Calculated properties

When zinc-blende MgSe (space group F-43m) (-1.5% biaxial strain in the (001) plane) is calculated with PET-OMat-S (machine-learned potential), the strain-induced change in total energy is 1.709 meV per atom and the average of the two in-plane principal stresses (tension taken as positive) is -0.684 GPa.
We ran PET-OMAD-S (machine-learned potential) on SiSn (space group P4122) (+3.6% shear strain between [100] and [001]) and found that its strain-induced change in total energy is 3.629 meV per atom and its shearing stress is 1.192 GPa.
When rhombohedral lanthanum orthoferrite (-1% uniaxial strain along [11-20]) is calculated with SevenNet-0 (machine-learned potential) (remark: doubtful), the strain-induced change in total energy is -0.477 meV per atom and the uniaxial normal stress (compression negative) is -1.435 GPa.
When Zr3GaN (space group Cmcm) (+2% uniaxial strain along [001], other dimensions held) is calculated with PET-OMAD-S (machine-learned potential), the strain-induced change in total energy is 4.936 meV per atom and the uniaxial normal stress (compression negative) is 4.630 GPa.
We ran MACE-MPA-0 (machine-learned potential) on Mg2CdZn4O7 (space group R3m) (-3% uniaxial strain along [0001]) and found that its strain-induced change in total energy is 6.315 meV per atom and its uniaxial normal stress (compression negative) is -5.091 GPa.
We ran PET-OMat-S (machine-learned potential) on monoclinic Si$_{2}$CO$_{6}$ (space group C2) (+1.5% biaxial strain in the (001) plane, other dimensions held) and found that its strain-induced change in total energy is 2.860 meV per atom and its average of the two in-plane principal stresses (tension taken as positive) is 2.753 GPa.
We ran Stillinger-Weber (force field) on trigonal Cd$_{3}$Hg$_{2}$ZnTe$_{6}$ (space group P3m1) (+2.4% biaxial strain in the (0001) plane, other dimensions held) and found that its strain-induced change in total energy is 12.05 meV per atom and its average of the two in-plane principal stresses (tension taken as positive) is 2.345 GPa.
When monoclinic MoIrNi (space group P2$_{1}$/m) (-1% biaxial strain in the (001) plane) is calculated with SevenNet-l3i5 (machine-learned potential) (remark: doubtful: it relaxed to a cell whose proportions differ from the given one's by over 8%), the strain-induced change in total energy is 1.132 meV per atom and the average of the two in-plane principal stresses (tension taken as positive) is -1.385 GPa.
We ran MACE-MPA-0 (machine-learned potential) on rhombohedral Cs$_{2}$Rb$_{2}$KCuSb$_{2}$ (space group R-3m) (-1% biaxial strain in the (10-10) plane) and found that its strain-induced change in total energy is 0.658 meV per atom and its average of the two in-plane principal stresses (tension taken as positive) is -0.251 GPa.
We ran GGA-PBEsol on tetragonal Ti$_{6}$ZnSn (space group P4/mmm) (-1.5% biaxial strain in the (001) plane) and found that its strain-induced change in total energy is 4.197 meV per atom and its average of the two in-plane principal stresses (tension taken as positive) is -2.566 GPa.
When tetragonal Ba$_{6}$SiGeO$_{2}$ (space group I-42m) (+3% uniaxial strain along [110]) is calculated with GGA-PBEsol, the strain-induced change in total energy is 4.355 meV per atom and the uniaxial normal stress (compression negative) is 1.603 GPa.
We ran r²SCAN on MnP-type nickel germanide (+2% biaxial strain in the (001) plane, other dimensions held) (remark: doubtful) and found that its strain-induced change in total energy is 10.95 meV per atom.
We ran SevenNet-0 (machine-learned potential) on Ba2RhPdSn4 (space group Amm2) (-3% biaxial strain in the (100) plane) (remark: doubtful: it relaxed to a cell whose proportions differ from the given one's by over 8%) and found that its strain-induced change in total energy is 6.237 meV per atom and its average of the two in-plane principal stresses (tension taken as positive) is -1.235 GPa.
When monoclinic Y$_{2}$Si$_{2}$O$_{7}$ (YDS) (space group P2$_{1}$/m) (-2% biaxial strain in the (001) plane) is calculated with GGA-PBEsol, the strain-induced change in total energy is 7.967 meV per atom and the average of the two in-plane principal stresses (tension taken as positive) is -4.855 GPa.
When orthorhombic NbW$_{5}$Mo (space group Fmm2) (+2% biaxial strain in the (010) plane, other dimensions held) is calculated with r²SCAN (remark: doubtful), the strain-induced change in total energy is 25.40 meV per atom.
When rhombohedral Ir$_{3}$CuAl$_{3}$ (space group R3m) (-2.4% biaxial strain in the (10-10) plane) is calculated with MACE-MPA-0 (machine-learned potential), the strain-induced change in total energy is 16.84 meV per atom and the average of the two in-plane principal stresses (tension taken as positive) is -8.285 GPa.
We ran MS-PBEl on Ag (space group Fm-3m) (+1.5% biaxial strain in the (111) plane) (remark: doubtful: the k-mesh, or the interpolation on it, may be too coarse) and found that its strain-induced change in total energy is 3.576 meV per atom and its average of the two in-plane principal stresses (tension taken as positive) is 2.377 GPa.
When rhombohedral Hf$_{2}$In$_{2}$C (space group R-3m) (+3% biaxial strain in the (0001) plane, other dimensions held) is calculated with r²SCAN (remark: doubtful), the strain-induced change in total energy is 27.95 meV per atom.
When A15 Ti3Ir (space group Pm-3n) (+1% uniaxial strain along [001]) is calculated with MACE-MPA-0 (machine-learned potential), the strain-induced change in total energy is 0.433 meV per atom and the uniaxial normal stress (compression negative) is 0.921 GPa.
When orthorhombic WNi$_{2}$ (space group Cmcm) (+1% biaxial strain in the (001) plane) is calculated with MACE-MPA-0 (machine-learned potential), the strain-induced change in total energy is 3.369 meV per atom and the average of the two in-plane principal stresses (tension taken as positive) is 4.262 GPa.
When tetragonal BeO (beryllia) (space group P4$_{2}$/mnm) (+0.5% biaxial strain in the (001) plane) is calculated with Tersoff (force field), the strain-induced change in total energy is 0.720 meV per atom and the average of the two in-plane principal stresses (tension taken as positive) is 2.723 GPa.
When rhombohedral In$_{2}$GaAlP$_{4}$ (space group R3m) (+1.6% biaxial strain in the (0001) plane) is calculated with PET-OMAD-S (machine-learned potential), the strain-induced change in total energy is 5.222 meV per atom and the average of the two in-plane principal stresses (tension taken as positive) is 2.243 GPa.
We ran MACE-MPA-0 (machine-learned potential) on trigonal Cd$_{4}$S$_{2}$SeTe (space group P3m1) (-2% uniaxial strain along [0001]) and found that its strain-induced change in total energy is 1.960 meV per atom and its uniaxial normal stress (compression negative) is -1.032 GPa.
When triclinic Sc$_{2}$Al$_{3}$SiGe (space group P-1) (+4.5% biaxial strain in the (001) plane, other dimensions held) is calculated with PET-OMat-S (machine-learned potential), the strain-induced change in total energy is 40.59 meV per atom and the average of the two in-plane principal stresses (tension taken as positive) is 7.303 GPa.